Computed values

NiIr2Pt (I-4m2, no. 119) by DFT-r2SCAN => modulus of the Ni atomic spin moment with SO coupling 0.66 μ_B, modulus of the Ir atomic spin moment with SO coupling 0.17 μ_B, net spin moment μS from a spin-orbit calculation 1.00 μB per formula unit
MnNiAu (Cmcm) by DFT-r2SCAN => modulus of the Mn atomic spin moment with SO coupling 3.92 μ_B, modulus of the Ni atomic spin moment with SO coupling 0.62 μ_B
Ba3PdTe2O9 (P-3m1) by DFT-r2SCAN => modulus of the Pd atomic spin moment with SO coupling 0.95 μ_B
Mg2CoRhSb2 (Ibam, no. 72) by DFT-r2SCAN => modulus of the Co atomic spin moment with SO coupling 1.22 μ_B, net spin moment μS from a spin-orbit calculation 1.18 μB per formula unit
K3PbCe2S6 (C2/m) by r2SCAN+rVV10 => modulus of the Ce atomic spin moment with SO coupling 0.54 μ_B
K2SrNpF8 (Pmmm, no. 47) by r2SCAN+U => modulus of the Np atomic spin moment with SO coupling 2.49 μ_B, net spin moment μS from a spin-orbit calculation 2.88 μB per formula unit
Cr2FeIr6 (Fmmm) by DFT-r2SCAN => modulus of the Cr atomic spin moment with SO coupling 2.32 μ_B, modulus of the Fe atomic spin moment with SO coupling 2.95 μ_B
MnRuIr6 (P-6m2, no. 187) by DFT-r2SCAN => modulus of the Mn atomic spin moment with SO coupling 3.51 μ_B
V6WCr (Cmmm) by DFT-r2SCAN => modulus of the Cr atomic spin moment with SO coupling 1.48 μ_B
Cs4TlCa3F12 (Im-3m, no. 229) by DFT-r2SCAN => modulus of the Tl atomic spin moment with SO coupling 0.23 μ_B
U2Rh3Si5 (Ibam, no. 72) by DFT-r2SCAN => modulus of the U atomic spin moment with SO coupling 2.08 μ_B
Na4PaHf3S8 (R-3m, no. 166) by DFT-r2SCAN => modulus of the Pa atomic spin moment with SO coupling 0.70 μ_B